{"formula": "NbWS3Te", "sg": "Pm", "case": "neutral S vacancy (site 3 of 3), 36-atom cell", "xc": "r2SCAN+D3(BJ)", "density of states within about 0.4 eV of the Fermi level [states/eV per atom]": 0.413}